We ran r²SCAN on ZrNi5P [P4/mmm] and found that its real part of the relative permittivity at 633 nm is 6.7 and its ε_2 at 633 nm is 28.

We ran r²SCAN on Rb2TeF8 [Imm2] and found that its hole effective mass along the c axis is 48 m₀ and its hole effective mass along the a axis is 49 m₀.

When Nd(HSeO3)(SeO3)·2H2O [P212121] is calculated with r2SCAN+rVV10, the nearest-neighbour H–O distance is 0.97 Å, the nearest-neighbour Se–O distance is 1.68 Å and the nearest-neighbour Nd–O distance is 2.37 Å.

When MgNiW2O8 [P1] is calculated with r2SCAN+U, the effective mass m_n* for electrons 20° away from the c axis is 4.0 m₀, the electron effective mass at 15° from [11−1] is 9.0 m₀ and the effective electron mass at 23° to the a* axis is 18 m₀.